Compound; Space group; Functional; Softest optical mode frequency at q = 0 (negative if unstable) [1/cm]
WHfS2Te2; #187; LDA; 25.68